Computed values

According to LDA, β-SiC (+1% isotropic strain within the (110) plane) has a CBM effective mass of 0.30 m₀. Measurements on unstrained SiC (zincblende, F-43m) find an electron mass of 0.31 m_e. At the LDA level, tetragonal InTiN2 (P4/mmm) shows a N(E) within ~0.4 eV of EF of 0.410 states/eV per atom. At the r2SCAN level, hexagonal NbB2 (at 4 gigapascals) shows a volume of 9 Å3/atom. According to PET-OMAD-S (machine-learned potential), trigonal ZnBeS2 (P3m1) has an E_f of -0.9 eV atom⁻¹. According to WC, HfTaN2 (P-6m2) has a N(E) within ~0.2 eV of EF of 0.318 states/eV per atom and a Fermi-surface average of vF of 5.004 10⁵ m/s. According to LDA, L12 In3Y (biaxially strained by +1% in the (001) plane, cell otherwise fixed) has a N(E) within ~0.2 eV of EF of 0.440 states/eV per atom and a Fermi-surface average of vF of 7.433 10⁵ m/s. According to SevenNet-l3i5 (machine-learned potential), wurtzite SiGe (P63mc) (biaxially strained by +3.6% in the (0001) plane, cell otherwise fixed) has a strain energy per atom of 27.93 meV atom⁻¹ and a ⟨σ∥⟩ (tension positive) of 5.131 GPa. At the GW (G₀W₀@PBEsol) level, cubic SrF2 (Fm-3m) (+0.75% biaxial strain in the (110) plane) shows a calculated energy gap of 10.2 eV.